According to HSE06 on r²SCAN geometries, an In atom (bonded to 6 O; to 5 O without the defect; 2.52 Å from the defect) at interstitial H (charge -1; as a hydroxyl; nearest metals Ga at 2.5 Å, In at 2.5 Å, In at 2.6 Å, In at 2.7 Å and Zn at 2.8 Å) in amorphous In-Ga-Zn oxide (In:Ga:Zn = 1:1:4) (remark: such values missed their lab check, which had only other elements; a learned potential made the glass; it may ionize in a larger cell; metals trap two of the electrons, and in HSE06 such forms are almost never as stable as charge +1; includes a lasting rearrangement of the glass) has a ¹¹⁵In NQCC (C_Q) of -204 MHz.
According to r²SCAN+rVV10, the reaction Si-F + HCl → Si-Cl + HF of one molecule with one Si-F bond in amorphous fluorinated silicon oxide (SiOF) with 7 at.% fluorine (simulation cell Si₃₆F₈O₆₈) (at one 1.58 Å bond picked for a low transition state, with the attacked Si bonded to F at 1.58, O at 1.60, O at 1.61 and O at 1.61 Å, and the leaving F to 1 Si, at the transition state) (remark: the glass is a bond-switching model) has a Bader charge on the attacked Si atom of 3.21 e, a Bader charge on the leaving F atom of -0.79 e, a Bader charge on the Cl atom of the molecule of -0.59 e and a net Bader charge on the transferring H of 0.58 e.
At the transition-state theory on r²SCAN+rVV10 level, butanethiol adsorbed on amorphous RuO₂ film on Ru(0001) bearing 3.8 OH/nm² (model of the native oxide on Ru) (10 Pa gas pressure, 1.57 nm² cell) (remark: not checked against measurements; one patch of a glass that a learned potential made) shows a log10 of the equilibrium fractional coverage of the molecular (non-dissociated) precursor state at 250 °C, ignoring its reactions of 0.0.
At the ωB97M-V without VV10//ωB97X-D3(BJ) level, gaseous Ru(OMe)3 (name: trimethoxoruthenium) shows a dipole moment of 1.14 D.
According to ωB97M-V without VV10//ωB97X-D3(BJ), gaseous Mo(CO)3 (name: tricarbonylmolybdenum) has a dipole moment of 6.27 D.
According to r²SCAN+rVV10, SiH3(NMe2) adsorbed on bare amorphous InGaZnO4 (coverage 0.86 per nm², reacted: split into SiC2H8N (on O and Zn) and H (on Ga), 1 Si-H bond opened) (remark: not checked against measurements; one small patch, and a learned potential made the glass; other products may be lower) has a reactive adsorption energy from the gas (negative if exothermic) of -3.24 eV.
According to r²SCAN on HSE06 geometries, an Al atom occupying a Ge lattice site in argutite (GeO₂) (charge 0, spin 1/2, about Cs symmetry, nucleus: Ge with 6 O at 1.83 to 1.98 Å, 1.98 Å from the atom with the most spin) has a ⁷³Ge quadrupolar coupling constant of 18.3 MHz and a net spin within the atom's Voronoi cell of -0.007 electrons.
At the r2SCAN level, cubic Mo in Im3̄m, cubic (pure shear stress on the (112) plane in the [1̄1̄1] direction) shows a shear component of the Cauchy stress at an imposed shear strain of 19.2% of 16.3 GPa and a shear component of the Cauchy stress at an imposed shear strain of 21% of 15.6 GPa.